First-principles data

Within PBE, cubic perovskite PTO is found to have a theoretical minimum direct band gap of 1.671 eV.
MoTiC (space group P3m1) (+1% axial strain in the [0001] direction) was studied in PBEsol, where its density of states within about 0.2 eV of the Fermi energy equals 0.612 states/eV per atom, its avg. Fermi velocity vF equals 1.996 10⁵ m/s, its strain-induced change in total energy equals 1.249 meV/atom and its uniaxial stress (tension positive) equals 3.650 GPa.